B1 MgO, complex formed by Sc on the Mg site and B on the Mg site, charge -1, spin 1/2, about Cs symmetry, nucleus: Mg with 6 O at 2.05 to 2.12 Å, 3.31 Å from the atom with the most spin by DD-PBE0 on HSE06 geometries -> ²⁵Mg quadrupolar coupling constant C$_Q$ -0.84 MHz, Voronoi spin population of the atom 0.005 electrons
wurtzite AlN (P6$_3$mc, No. 186), complex formed by Sc on the Al site and Mg on the Al site, charge 0, spin 1/2, about Cs symmetry, nucleus: Mg with 4 N at 1.99 to 2.21 Å, part of the defect, 2.21 Å from the atom with the most spin by PBEsol on HSE06 geometries -> ²⁵Mg quadrupolar coupling constant C$_Q$ 16.2 MHz, Voronoi spin population of the atom 0.017 electrons